Relaxed structures from a DFT study of these cases:
- an O vacancy with added 2 H near the interface of Al2O3 on Ge(001)
- an O vacancy near the interface of Al2O3 on Ge(001)

They can include metastable forms and reference structures, such as a clean host or a free molecule. Learned potentials proposed many of the starting structures, and made any amorphous part.

A periodic cell (Al52Ge96H6O89, charge -2), relaxed in r2SCAN:
243
Lattice="11.3521 0 0 0 11.3521 0 0.9681 0.4424 29.8057" pbc="T T T"
O 8.55 8.769 0.072
Ge 4.444 4.253 0.425
Ge 5.08 10.572 0.44
Ge 2.172 2.027 0.477
Ge 7.5 1.416 0.704
Ge 10.613 4.853 0.762
Ge 1.084 6.531 0.816
Ge 7.494 7.46 0.851
Ge 9.911 9.723 0.897
Ge 3.327 0.276 1.824
Ge 5.963 2.919 1.897
Ge 0.321 2.962 1.86
Ge 3.102 5.715 1.935
Ge 5.85 8.786 2
Ge 8.85 5.824 2.099
Ge 0.255 8.456 2.091
Ge 8.787 0.059 2.215
Ge 1.79 10.084 3.241
Ge 4.48 7.223 3.338
Ge 10.315 1.541 3.396
Ge 1.761 4.264 3.425
Ge 7.34 4.374 3.359
Ge 4.619 1.55 3.456
Ge 10.19 7.205 3.621
Ge 7.351 9.986 3.56
Ge 0.366 0.081 4.765
Ge 8.786 2.921 4.766
Ge 5.932 5.802 4.774
Ge 3.064 8.606 4.767
Ge 5.966 0.107 4.901
Ge 3.161 2.906 4.875
Ge 0.32 5.706 4.855
Ge 8.779 8.618 4.981
Ge 10.211 4.308 6.232
Ge 4.509 10 6.225
Ge 1.74 1.471 6.265
Ge 7.412 1.53 6.277
Ge 4.556 4.377 6.251
Ge 1.707 7.181 6.257
Ge 7.344 7.156 6.292
Ge 10.266 10.07 6.265
Ge 0.287 2.896 7.647
Ge 5.954 2.934 7.666
Ge 8.797 5.724 7.659
Ge 3.118 5.756 7.67
Ge 0.267 8.578 7.661
Ge 5.926 8.605 7.664
Ge 3.136 11.402 7.684
Ge 8.823 11.453 7.683
Ge 4.552 1.49 9.1
Ge 10.239 1.514 9.1
Ge 1.715 4.307 9.089
Ge 7.381 4.335 9.089
Ge 10.208 7.14 9.096
Ge 4.525 7.192 9.083
Ge 1.691 9.996 9.07
Ge 7.375 10.013 9.083
Ge 3.091 2.854 10.521
Ge 8.808 2.927 10.498
Ge 11.635 5.701 10.509
Ge 5.956 5.776 10.466
Ge 8.75 8.539 10.485
Ge 3.093 8.594 10.492
Ge 5.979 11.438 10.524
Ge 11.67 11.443 10.484
Ge 4.563 4.329 11.842
Ge 10.217 10 11.797
Ge 7.429 1.517 11.938
Ge 1.711 7.143 11.908
Ge 4.481 10.043 11.902
Ge 1.687 1.457 12.018
Ge 10.228 4.285 11.967
Ge 7.325 7.152 11.967
Ge 11.61 8.612 13.227
Ge 5.982 2.975 13.302
Ge 3.106 5.651 13.286
Ge 8.787 5.704 13.345
Ge 5.812 8.584 13.307
Ge 8.865 11.372 13.271
Ge 3.148 11.423 13.446
Ge 11.548 2.793 13.453
Ge 10.148 7.287 14.647
Ge 7.242 10.108 14.566
Ge 4.541 1.662 14.778
Ge 1.75 4.187 14.755
Ge 4.493 7.062 14.776
Ge 1.65 9.908 14.763
Ge 7.521 4.203 14.87
Ge 10.239 1.241 14.95
Ge 11.677 5.835 15.81
Ge 6.407 0.6 15.906
Ge 6.352 6.021 16.029
Ge 8.551 8.664 15.958
Ge 3.772 3.608 16.127
Ge 2.771 8.223 16.12
Ge 8.339 2.197 16.15
Ge 0.557 11.365 16.382
H 1.564 1.167 16.506
O 7.479 7.346 16.65
O 1.393 7.028 16.844
H 10.944 5.187 17.008
O 9.082 9.581 17.339
H 6.062 11.501 17.312
O 3.433 9.063 17.486
O 6.142 3.233 17.582
O 2.958 2.561 17.701
O 5.964 5.989 17.836
O 8.698 2.289 17.974
O 11.724 10.789 18.03
H 3.694 2.101 18.154
O 6.357 9.272 18.158
Al 6.641 7.541 18.506
Al 5.66 4.482 18.647
Al 1.001 6.701 18.583
Al 4.672 9.176 18.66
Al 1.746 3.257 18.787
O 1.85 5.086 18.781
Al 6.986 2.318 18.861
O 11.371 3.087 19.025
Al 8.493 9.448 18.983
O 5.695 1.242 19.257
O 10.732 6.186 19.327
O 8.169 7.688 19.371
O 1.313 8.195 19.356
Al 11.785 9.7 19.388
Al 9.803 2.193 19.52
O 5.063 7.73 19.602
O 10.127 9.176 19.837
O 4.455 4.714 19.857
O 4.386 10.392 19.919
O 6.806 3.903 19.991
O 7.719 10.632 20.048
Al 11.06 4.605 20.127
O 8.088 1.805 20.215
Al 6.007 11.21 20.178
Al 9.791 7.461 20.327
O 2.497 3.09 20.359
Al 2.781 4.963 20.378
O 10.253 0.727 20.584
O 9.644 3.734 20.647
O 1.361 10.706 20.698
O 3.015 6.564 21.144
Al 3.087 10.501 21.12
O 1.027 5.042 21.227
Al 8.503 0.343 21.348
Al 5.633 4.437 21.302
Al 4.558 7.561 21.299
Al 8.142 3.179 21.404
Al 11.616 0.448 21.659
O 5.651 6.161 21.719
O 11.136 7.414 21.719
O 8.76 6.973 21.796
Al 1.392 6.686 21.885
O 3.439 0.679 22.047
Al 2.717 2.41 21.971
O 3.501 9.018 22.032
O 6.242 11.502 21.958
O 4.53 3.332 22.15
O 6.247 8.535 22.117
O 0.957 1.908 22.345
Al 7.072 6.999 22.31
O 7.19 4.248 22.428
O 8.612 1.771 22.492
O 8.5 10.381 22.685
Al 4.919 0.622 23.065
Al 10.01 7.13 23.058
Al 6.763 9.892 23.124
O 11.272 10.915 23.166
O 2.546 3.273 23.568
O 1.683 6.734 23.558
Al 3.844 9.108 23.79
Al 4.266 3.482 23.914
O 5.115 10.404 23.871
O 7.41 6.473 23.973
Al 9.757 10.29 23.997
Al 0.854 2.704 24.087
Al 8.811 1.885 24.201
Al 7.104 4.613 24.173
O 10.357 5.809 24.213
O 9.977 8.485 24.174
O 4.838 1.842 24.325
O 10.266 2.904 24.389
O 4.445 7.622 24.353
O 7.362 2.798 24.636
O 5.291 4.814 24.563
Al 1.039 10.953 24.591
Al 12.104 5.96 24.707
O 2.581 10.061 24.652
O 7.151 9.151 24.837
O 9.015 11.642 24.969
O 1.297 1.266 25.09
O 12.156 4.274 25.178
Al 9.94 4.409 25.384
Al 4.903 6.401 25.449
Al 7.663 7.506 25.392
O 11.189 10.099 25.581
O 8.165 4.748 25.709
Al 10.712 8.297 25.95
Al 5.194 1.49 26.072
O 12.006 7.023 26.114
O 6.592 0.403 26.18
Al 6.44 10.001 26.291
Al 7.315 3.276 26.397
O 9.058 7.677 26.43
Al 3.246 10.19 26.391
O 3.732 0.615 26.459
O 6.349 6.922 26.466
O 2.755 3.156 26.603
O 3.743 5.942 26.688
Al 8.408 11.725 26.739
Al 2.15 1.491 26.831
O 5.653 3.007 26.819
O 2.748 8.541 26.946
O 4.884 9.612 26.92
O 8.49 2.174 27.009
Al 0.889 3.874 26.961
O 10.43 4.061 27.045
O 1.7 11.008 27.234
Al 2.118 6.881 27.264
O 7.949 9.996 27.314
O 11.948 2.215 27.523
Al 11.287 10.603 27.471
O 10.011 0.425 27.555
Al 3.441 4.414 27.573
O 10.741 8.935 27.663
Al 10.147 2.299 27.808
O 1.75 5.14 27.824
Al 9.009 8.712 27.989
Al 6.431 6.843 28.282
Al 3.865 8.617 28.431
O 2.666 1.424 28.911
O 6.37 5.203 28.858
O 8.008 7.51 28.904
H 5.645 10.454 28.907
O 2.514 7.366 28.964
O 5.223 7.761 29.03
Al 2.16 11.107 29.022
O 4.01 3.888 29.23
H 11.004 5.079 29.182
O 11.792 10.837 29.32
O 3.321 9.96 29.407
O 9.661 2.595 29.48
O 7.391 0.719 29.635

A periodic cell (Al52Ge96H6O89, charge -2), relaxed in r2SCAN:
243
Lattice="11.3521 0 0 0 11.3521 0 0.9681 0.4424 29.8057" pbc="T T T"
O 8.523 8.774 0.072
Ge 5.033 10.606 0.411
Ge 2.061 1.981 0.506
Ge 4.397 4.247 0.48
Ge 7.488 1.444 0.683
Ge 10.583 4.911 0.718
Ge 1.068 6.563 0.801
Ge 7.462 7.478 0.847
Ge 9.878 9.733 0.885
Ge 3.354 0.343 1.869
Ge 5.977 2.955 1.907
Ge 0.282 3.053 1.881
Ge 3.071 5.764 1.943
Ge 5.826 8.835 1.973
Ge 8.847 5.88 2.099
Ge 0.242 8.494 2.069
Ge 8.768 0.089 2.191
Ge 1.757 10.152 3.204
Ge 4.46 7.285 3.317
Ge 10.28 1.59 3.369
Ge 1.744 4.326 3.44
Ge 7.335 4.437 3.356
Ge 4.632 1.618 3.485
Ge 7.33 10.029 3.54
Ge 10.187 7.257 3.619
Ge 0.359 0.167 4.738
Ge 3.076 8.71 4.745
Ge 8.793 3.001 4.765
Ge 5.926 5.883 4.755
Ge 5.976 0.161 4.904
Ge 3.153 2.973 4.881
Ge 0.313 5.772 4.862
Ge 8.771 8.679 4.966
Ge 10.206 4.386 6.239
Ge 4.548 4.461 6.226
Ge 1.694 7.28 6.225
Ge 4.509 10.081 6.229
Ge 10.256 10.159 6.222
Ge 1.724 1.542 6.255
Ge 7.413 1.601 6.262
Ge 7.335 7.228 6.28
Ge 0.278 2.973 7.644
Ge 5.957 3.026 7.64
Ge 3.122 5.858 7.639
Ge 0.268 8.699 7.633
Ge 3.129 0.137 7.673
Ge 8.836 0.188 7.669
Ge 8.792 5.814 7.652
Ge 5.931 8.683 7.659
Ge 10.199 7.275 9.049
Ge 4.548 1.584 9.071
Ge 10.233 1.597 9.105
Ge 1.701 4.412 9.052
Ge 7.377 4.416 9.072
Ge 4.524 7.269 9.068
Ge 1.694 10.092 9.07
Ge 7.385 10.103 9.061
Ge 11.639 5.86 10.442
Ge 5.986 0.184 10.487
Ge 11.671 0.183 10.491
Ge 3.083 2.96 10.492
Ge 8.783 3.012 10.49
Ge 5.966 5.866 10.456
Ge 3.099 8.668 10.47
Ge 8.773 8.663 10.493
Ge 4.546 4.431 11.815
Ge 10.217 4.455 11.849
Ge 4.498 10.116 11.846
Ge 10.232 10.104 11.838
Ge 7.406 1.597 11.943
Ge 1.694 7.264 11.904
Ge 1.691 1.566 12.01
Ge 7.331 7.257 11.956
Ge 11.475 2.978 13.324
Ge 5.941 3.077 13.284
Ge 3.172 5.829 13.259
Ge 8.783 5.793 13.324
Ge 5.847 8.708 13.315
Ge 11.684 8.771 13.283
Ge 8.921 11.546 13.297
Ge 3.095 11.381 13.387
Ge 4.594 1.574 14.644
Ge 1.712 4.407 14.589
Ge 10.189 7.361 14.61
Ge 7.303 10.221 14.577
Ge 7.486 4.277 14.831
Ge 4.455 7.254 14.813
Ge 10.399 1.354 14.96
Ge 1.397 10.238 14.983
H 1.607 1.472 15.477
Ge 2.7 2.521 15.808
Ge 6.449 0.704 15.918
Ge 11.694 5.948 15.864
Ge 8.541 8.655 15.929
Ge 6.313 6.084 15.988
Ge 8.396 2.311 16.073
Ge 2.647 8.43 16.172
O 7.477 7.357 16.648
H 10.952 5.178 16.973
O 1.351 7.112 16.971
Ge 10.737 10.76 17.033
H 6.039 0.274 17.319
O 9.11 9.533 17.42
O 6.091 3.216 17.519
O 2.7 2.542 17.553
O 3.491 9.008 17.571
O 5.909 5.949 17.792
O 8.657 2.483 17.895
H 10.235 0.586 18.132
O 0.611 10.055 18.096
O 6.456 9.222 18.236
Al 6.603 7.446 18.543
Al 5.61 4.415 18.612
Al 1.014 6.612 18.679
Al 4.741 9.179 18.71
Al 7.006 2.32 18.788
Al 1.762 3.227 18.768
O 1.901 5.065 18.785
O 11.382 3.07 19.035
Al 8.384 9.344 19.063
O 5.793 1.189 19.25
O 10.695 6.119 19.304
Al 9.849 2.084 19.392
O 8.133 7.565 19.391
O 5.08 7.698 19.623
Al 11.813 9.416 19.687
O 1.36 7.881 19.836
O 4.464 4.671 19.864
O 10.069 9.055 19.893
O 6.807 3.837 19.963
O 4.439 10.369 19.976
O 8.17 1.732 20.122
Al 11.048 4.542 20.132
O 7.717 10.562 20.136
Al 6.035 11.221 20.249
O 2.489 3.066 20.372
Al 2.784 4.917 20.408
Al 9.725 7.333 20.352
O 10.301 0.648 20.642
O 9.649 3.688 20.655
O 1.379 10.575 20.817
O 1.018 5.082 21.183
O 3.099 6.453 21.248
Al 3.131 10.451 21.163
Al 8.148 3.116 21.332
Al 5.644 4.371 21.281
Al 4.574 7.483 21.321
Al 8.593 11.649 21.329
Al 11.648 0.395 21.706
O 5.679 6.092 21.721
Al 1.377 6.811 21.703
O 11.034 7.386 21.711
O 8.715 6.876 21.834
Al 2.742 2.374 21.963
O 6.21 11.448 22.032
O 3.436 0.63 22.087
O 3.52 8.956 22.052
O 4.554 3.257 22.15
O 6.233 8.479 22.163
Al 7.053 6.942 22.348
O 0.983 1.86 22.367
O 7.197 4.164 22.413
O 8.584 1.722 22.463
O 8.504 10.34 22.702
Al 4.895 0.563 23.127
Al 9.991 7.081 23.07
Al 6.758 9.865 23.127
O 11.266 10.868 23.203
O 1.556 6.839 23.441
O 2.562 3.24 23.566
Al 3.832 9.031 23.807
Al 4.28 3.435 23.902
O 5.099 10.34 23.935
O 7.375 6.415 24.01
Al 9.744 10.239 24.008
Al 0.869 2.672 24.072
Al 8.812 1.842 24.166
Al 7.11 4.545 24.152
O 10.347 5.769 24.229
O 9.954 8.435 24.201
O 4.821 1.8 24.368
O 10.273 2.86 24.386
O 4.413 7.553 24.409
O 7.358 2.732 24.641
O 5.301 4.749 24.58
Al 12.122 5.951 24.623
Al 1.036 10.903 24.606
O 2.578 10.016 24.666
O 7.153 9.107 24.857
O 9.015 11.611 24.975
O 1.304 1.226 25.092
O 0.837 4.261 25.152
Al 9.944 4.375 25.369
Al 7.663 7.46 25.406
Al 4.925 6.327 25.471
O 11.189 10.047 25.602
O 8.166 4.688 25.702
Al 10.721 8.231 25.949
Al 5.186 1.459 26.106
O 12.04 6.97 26.089
O 6.585 11.721 26.204
Al 6.436 9.966 26.29
Al 7.316 3.226 26.388
O 9.06 7.617 26.449
Al 3.253 10.148 26.385
O 3.727 0.575 26.499
O 6.353 6.885 26.498
O 2.768 3.107 26.63
O 3.777 5.879 26.736
Al 8.408 11.695 26.733
Al 2.13 1.447 26.798
O 5.656 2.974 26.861
Al 0.903 3.851 26.936
O 8.485 2.139 27.034
O 10.445 4.032 27.03
O 2.763 8.503 26.953
O 4.889 9.586 26.965
O 1.691 10.962 27.231
Al 2.141 6.831 27.251
O 7.947 9.961 27.324
O 11.953 2.188 27.513
Al 11.271 10.551 27.455
Al 3.454 4.35 27.614
O 10.011 11.743 27.557
O 10.742 8.877 27.675
Al 10.153 2.273 27.791
O 1.764 5.091 27.847
Al 9.003 8.666 27.975
Al 6.409 6.826 28.303
Al 3.882 8.6 28.433
O 6.27 5.188 28.883
O 8.005 7.47 28.918
H 5.557 10.554 28.866
O 2.625 1.365 28.964
O 2.542 7.325 28.956
Al 2.139 11.044 29.003
H 10.968 5.11 29.145
O 5.245 7.78 29.081
O 3.955 3.794 29.341
O 11.774 10.805 29.31
O 3.303 9.919 29.437
O 9.672 2.595 29.469
O 7.34 0.767 29.642

A periodic cell (Al52Ge96H6O89, charge -2), relaxed in r2SCAN:
243
Lattice="11.3521 0 0 0 11.3521 0 0.9681 0.4424 29.8057" pbc="T T T"
O 8.555 8.777 0.068
Ge 4.45 4.259 0.424
Ge 5.088 10.585 0.429
Ge 2.171 2.031 0.472
Ge 7.508 1.426 0.697
Ge 10.618 4.866 0.751
Ge 1.091 6.541 0.81
Ge 7.499 7.468 0.847
Ge 9.916 9.73 0.892
Ge 3.34 0.29 1.819
Ge 5.972 2.928 1.892
Ge 0.324 2.975 1.852
Ge 3.108 5.726 1.929
Ge 5.854 8.797 1.989
Ge 8.857 5.834 2.092
Ge 0.261 8.465 2.084
Ge 8.792 0.067 2.207
Ge 1.795 10.097 3.229
Ge 4.486 7.235 3.328
Ge 10.32 1.55 3.385
Ge 1.766 4.274 3.417
Ge 7.347 4.385 3.352
Ge 4.627 1.562 3.453
Ge 10.197 7.215 3.615
Ge 7.354 9.994 3.55
Ge 0.371 0.091 4.754
Ge 8.792 2.932 4.756
Ge 0.327 5.715 4.847
Ge 5.937 5.813 4.764
Ge 3.07 8.619 4.755
Ge 5.973 0.116 4.894
Ge 3.165 2.918 4.868
Ge 8.784 8.628 4.972
Ge 10.218 4.317 6.223
Ge 4.562 4.388 6.242
Ge 1.713 7.193 6.245
Ge 4.514 10.01 6.215
Ge 1.744 1.481 6.253
Ge 7.419 1.54 6.267
Ge 7.35 7.166 6.282
Ge 10.27 10.081 6.255
Ge 0.289 2.9 7.637
Ge 8.803 5.734 7.646
Ge 0.272 8.588 7.648
Ge 5.96 2.943 7.655
Ge 3.123 5.766 7.659
Ge 5.932 8.615 7.654
Ge 3.142 11.415 7.67
Ge 8.826 11.461 7.675
Ge 4.559 1.498 9.09
Ge 10.239 1.521 9.094
Ge 1.72 4.31 9.072
Ge 7.388 4.344 9.076
Ge 10.213 7.15 9.082
Ge 4.53 7.202 9.073
Ge 1.695 10.012 9.052
Ge 7.377 10.023 9.076
Ge 3.097 2.861 10.509
Ge 8.805 2.934 10.491
Ge 11.637 5.701 10.486
Ge 5.966 5.785 10.451
Ge 8.753 8.547 10.473
Ge 3.099 8.615 10.471
Ge 5.979 11.445 10.519
Ge 11.673 11.449 10.474
Ge 4.573 4.337 11.823
Ge 10.217 10.008 11.789
Ge 7.425 1.526 11.937
Ge 1.713 7.156 11.863
Ge 4.482 10.051 11.901
Ge 1.692 1.461 12.007
Ge 10.229 4.292 11.953
Ge 7.332 7.159 11.957
Ge 3.121 5.689 13.235
Ge 11.6 8.589 13.196
Ge 5.975 2.985 13.305
Ge 8.786 5.703 13.335
Ge 5.822 8.591 13.3
Ge 8.869 11.383 13.267
Ge 11.557 2.805 13.436
Ge 3.141 11.425 13.447
Ge 10.149 7.279 14.641
Ge 7.244 10.119 14.562
Ge 1.775 4.23 14.681
Ge 1.646 9.86 14.729
Ge 4.534 1.67 14.787
Ge 4.511 7.058 14.766
Ge 10.239 1.263 14.945
Ge 7.531 4.201 14.869
Ge 11.7 5.84 15.795
Ge 6.402 0.604 15.912
Ge 8.555 8.668 15.949
Ge 6.366 6.016 16.032
Ge 3.724 3.621 16.119
Ge 2.789 8.214 16.111
Ge 8.337 2.2 16.165
H 1.597 1.038 16.346
Ge 11.867 11.29 16.337
O 7.478 7.354 16.647
O 1.402 7.036 16.839
H 10.985 5.165 16.99
O 9.1 9.579 17.329
H 6.042 11.503 17.313
H 2.773 1.65 17.444
O 3.466 9.077 17.459
O 2.703 2.606 17.561
O 6.216 3.234 17.563
O 5.978 5.975 17.836
O 8.73 2.28 17.98
O 11.768 10.818 18.029
O 6.391 9.276 18.18
Al 6.649 7.53 18.512
Al 5.66 4.452 18.628
Al 1.007 6.711 18.58
Al 4.692 9.185 18.651
Al 1.701 3.299 18.809
O 1.869 5.11 18.778
Al 7.016 2.308 18.859
Al 8.488 9.447 18.971
O 11.342 3.128 19.062
O 5.764 1.199 19.232
O 10.738 6.2 19.33
O 1.327 8.209 19.342
O 8.181 7.684 19.368
Al 11.795 9.712 19.382
Al 9.808 2.209 19.543
O 5.068 7.732 19.589
O 4.465 4.724 19.844
O 10.137 9.184 19.82
O 4.401 10.389 19.917
O 6.801 3.883 19.995
O 7.749 10.621 20.067
O 8.112 1.807 20.224
Al 11.035 4.632 20.163
Al 6.035 11.19 20.181
Al 9.798 7.477 20.325
O 2.497 3.109 20.351
Al 2.796 4.977 20.372
O 10.272 0.736 20.593
O 9.628 3.758 20.686
O 1.373 10.712 20.695
O 3.026 6.575 21.144
Al 3.102 10.509 21.115
O 1.031 5.059 21.229
Al 5.635 4.445 21.291
Al 4.569 7.571 21.291
Al 8.526 0.343 21.353
Al 8.129 3.176 21.415
Al 11.634 0.453 21.663
O 5.662 6.17 21.708
O 11.147 7.43 21.716
O 8.77 6.986 21.797
Al 1.403 6.7 21.885
O 3.449 0.687 22.042
Al 2.729 2.424 21.962
O 3.511 9.026 22.03
O 6.249 11.495 21.962
O 4.527 3.346 22.142
O 6.254 8.542 22.114
O 0.969 1.916 22.343
Al 7.08 7.005 22.308
O 7.181 4.252 22.432
O 8.607 1.769 22.502
O 8.514 10.384 22.693
Al 4.926 0.624 23.063
Al 10.022 7.141 23.057
Al 6.772 9.9 23.122
O 11.284 10.92 23.168
O 2.553 3.281 23.566
O 1.689 6.749 23.559
Al 3.852 9.112 23.788
Al 4.274 3.49 23.908
O 5.122 10.408 23.877
O 7.415 6.479 23.972
Al 9.769 10.297 24.003
Al 0.864 2.711 24.084
Al 8.818 1.891 24.207
Al 7.108 4.62 24.175
O 10.366 5.816 24.21
O 9.99 8.492 24.177
O 4.849 1.851 24.318
O 10.273 2.91 24.388
O 4.451 7.628 24.353
O 7.369 2.806 24.641
O 5.296 4.82 24.564
Al 1.049 10.959 24.592
Al 12.112 5.968 24.706
O 2.589 10.066 24.65
O 7.158 9.156 24.837
O 9.025 11.649 24.976
O 1.306 1.273 25.089
O 12.166 4.281 25.176
Al 9.947 4.417 25.382
Al 4.91 6.407 25.448
Al 7.671 7.511 25.39
O 11.197 10.107 25.582
O 8.172 4.757 25.71
Al 10.721 8.302 25.95
Al 5.202 1.498 26.067
O 12.014 7.027 26.115
O 6.6 0.41 26.18
Al 6.448 10.009 26.287
Al 7.322 3.285 26.4
O 9.066 7.683 26.429
Al 3.256 10.195 26.386
O 3.74 0.621 26.455
O 6.356 6.929 26.465
O 2.764 3.161 26.602
O 3.754 5.947 26.69
Al 8.414 11.732 26.743
Al 2.158 1.497 26.826
O 5.658 3.015 26.82
O 2.759 8.547 26.943
O 4.894 9.62 26.921
O 8.496 2.183 27.013
Al 0.898 3.88 26.958
O 10.439 4.069 27.042
O 1.708 11.013 27.23
Al 2.128 6.886 27.262
O 7.955 10.003 27.314
O 11.957 2.221 27.521
Al 11.293 10.61 27.468
O 10.018 0.432 27.558
Al 3.453 4.417 27.573
O 10.748 8.942 27.662
Al 10.156 2.307 27.806
O 1.761 5.144 27.825
Al 9.015 8.718 27.986
Al 6.438 6.85 28.279
Al 3.876 8.625 28.428
O 2.674 1.427 28.908
O 6.369 5.208 28.852
O 8.016 7.514 28.9
H 5.646 10.473 28.896
O 2.524 7.373 28.96
O 5.234 7.771 29.031
Al 2.168 11.109 29.016
O 4.014 3.886 29.235
H 11.006 5.094 29.171
O 11.801 10.843 29.316
O 3.33 9.966 29.406
O 9.672 2.608 29.478
O 7.399 0.732 29.624
